Simulation summary

a-InZnO (In:Zn = 5:1), interstitial H (charge 0; as H on metal; nearest metals In at 2.0 Å, In at 2.1 Å, Zn at 3.1 Å, In at 3.2 Å and In at 3.5 Å) by HSE (remark: not checked against measurements; a learned potential made the glass; the structure isn't a minimum in HSE06) → energy relative to the average of the two neighboring charge states, positive if this configuration is never stable, with only the hydride counted at -1 2.25 eV
Al [Fm-3m], Ru-N pair (Ru on Al's site and interstitial N), 108-site supercell, 3.45 Å apart, sharing 2 host neighbours, N beside 4 Al by PBEsol on rescaled r²SCAN geometries (remark: not checked against measurements; may not be converged with the k-mesh) → pair binding energy (positive when binding is favorable) -0.026 eV
a-GaZnO (Ga:Zn = 2:1), O atom (neighbours Ga at 1.83 Å (which has 4 O), Ga at 1.94 Å (5 O), Ga at 1.95 Å (4 O); 2.88 Å from the defect) at interstitial H (charge -1; as H on metal; nearest metals Ga at 1.6 Å, Zn at 2.5 Å, Zn at 3.0 Å, Zn at 3.1 Å and Zn at 3.2 Å) by HSE06 ΔSCF on r²SCAN geometries (remark: not checked against measurements; a learned potential made the glass; usually not the lowest form at this charge; without the cell's charged background, about 0.2 eV higher per unit of positive charge) → ΔE_B(O 1s) with respect to the pristine-film O average -0.50 eV
O-site Cl in amorphous In-Zn mixed oxide ([In]:[Zn] = 2:1), at an O position whose bonds measured 1.96 and 2.04 Å to Zn and 2.13 and 2.20 Å to In before the defect was created by r²SCAN (remark: a learned potential made the glass; not checked against measurements; one site in one model) → Fermi level, counted upwards from the conduction band minimum, at which the ion takes two electrons and parts into a neutral O vacancy and a distant ion (charge +1) 0.96 eV
P63mc AlN containing 1.3×10²¹ cm⁻³ of Si_Al substitutional defects (2.78% of Al sites), neutral-dopant supercell, cell held at the pristine r2SCAN lattice, mirror-only site symmetry, spin-orbit coupling omitted by HSE06 on r²SCAN geometries (remark: not checked against measurements) → calculated undoped band-gap energy E_g0 5.582 eV
(OH + H)/Si(100)-(2×1) (one pair per dimer, all OH on one side of the row), surface O atom (bonded to Si, and to Si of the adsorbate; 0.1 Å below the adsorbate-free surface's top heavy atom; one of 2 alike) beside the adsorbed product of the step O-H* + O-SiH2Cl* → (O)2SiH2* + HCl (earlier: SiH2Cl2 binds at O-H and loses Cl as HCl), θ = 0.85 nm⁻² by PBEsol ΔSCF on r²SCAN+rVV10 geometries (remark: its lab check passed, but had no case like this; the surface is metastable, as it has a lower form; the product may have lower forms) → O 1s binding energy (referenced to the vacuum level of the adsorbate-free surface, calibrated to one measured line) 536.04 eV
a-In-Sn-O (In:Sn = 9:1) containing an H_i defect, average over samples, Fermi energy at the conduction band bottom, with respect to ½H2 by r²SCAN (remark: a learned potential made the glass; the activation energy is too high, to judge by measurements on In-Ga-Zn oxides) → formation plus migration energy for long-range diffusion, from the lowest-energy site, charge state +1 -0.46 eV
silicon–oxygen bond rupture by F⁻ together with NH4⁺ in water for the Si(OSiH3)(CH3)2–OSiH3 cluster representing a low-k organosilicate, 1 M pre-complexed etchant, +3 explicit H2O, associative route by LC-ωPBE-D3(BJ)/SMD//B3LYP-D4 (remark: this method missed its lab check) → overall free-energy barrier ΔG‡ (25 °C, largest climb from the reactants or any earlier minimum) 84.7 kJ/mol, log10 of the reaction rate per bond in 1/s from the Eyring equation at 25 °C with the preassociated etchant complex at 1 M -2.1
germanium-I, Bi(Ge)–As(Ge) center, overall spin moment 1 μB when the defect charge is +1, 0 μB when it is 0 by HSE (remark: one charge is never the lowest (negative U); it has rearranged away from the named sites; one vibration describes it poorly; such values missed their lab check) → effective phonon energy ħΩ in charge state +1, along the +1/0 configuration coordinate 10 meV, effective phonon energy ħΩ in charge state 0, along the +1/0 configuration coordinate 13 meV
C_Si at the coincidence interface of tetragonal MoSi2(110) with elemental Ru(0001), interfacial solute density of one atom per 1.24 nm², 7:19 surface cells in coincidence at 4.2°, ruthenium layer strained by 1.6% and 1.3% by RPBE (remark: the same calculation in r2SCAN missed its lab check; an idealized interface, with no sites tried inside the Ru; the conductor would break within itself first) → free-surface minus interface segregation energy per solute atom (Rice-Wang, negative = embrittling), with the solute on the MoSi2 fracture surface -0.14 eV
HfZrO4 [Pc], Y on Zr's site next to a vacancy of O, polar orthorhombic phase, Hf and Zr in alternate (001) planes, charge 0, spin 1/2, on the O site with 1 Hf and 2 Zr at a mean 2.11 Å, about C1 symmetry, nucleus: Zr with 6 O at 2.01 to 2.25 Å, 3.59 Å from the atom with the most spin by PBEsol on HSE06 geometries → ⁹¹Zr nuclear quadrupole coupling constant (NQCC) -35.3 MHz, ∫(ρ↑ − ρ↓) dV over the atom's Voronoi cell 0.177 electrons
HfO2 [Pca21], Al on Hf's site next to Ti on Hf's site, in its lowest form at each charge by DD-r²SCAN (remark: the pair may not be bound; not checked against measurements) → relaxation volume ΔV_rel of the -2 charge state, Fermi energy at the valence band edge -0.4 Å3, relaxation volume at charge -2, Fermi level at the bottom of the conduction band -4.1 Å3